[DFT-PBEsol] manganese hafnium silicide (Mn2Hf3Si4) (C2/m, No. 12): formation energy = -0.7 eV/atom